With DD-PBE0 on HSE06 geometries, we obtain for a germanium-site vacancy (V(Ge)) in rutile GeO2 (charge -2, spin 1, about Ci symmetry, nucleus: Ge with 6 O at 1.77 to 1.95 Å, 3.5 Å from the atom with the most spin, mean of 2 alike) an e²qQ/h of ⁷³Ge of 47.8 MHz and an atomic spin population (Voronoi partitioning) of -0.001 electrons.
Calculations on a pair made of a germanium dopant on a silicon site and a native oxygen interstitial (Ge(Si)–O(i)) in low quartz (SiO2) (charge -1, spin 1/2, about C1 symmetry, nucleus: Ge with 5 O at 1.76 to 1.91 Å, part of the defect, 1.91 Å from the atom with the most spin) with PBEsol on HSE06 geometries yield an e²qQ/h of ⁷³Ge of -17.3 MHz and an atomic spin population (Voronoi partitioning) of -0.009 electrons.